First-principles data

formula & space group & system & functional & result \\
\hline
C$_{7}$H$_{4}$BrNSe & P2$_{1}$, #4 & - & DD-r2SCANH & calculated minimum direct band gap 4.407 eV \\
Co3Ni & P63/mmc & -2.4% uniaxial strain along [1-100], other dimensions held & GGA-PBEsol & ⟨d$_{NN}$⟩ 2.399 angstrom; shortest Ni–neighbor distance in the first coordination shell 2.406 angstrom; first-shell Ni bond distance (max.) 2.452 angstrom \\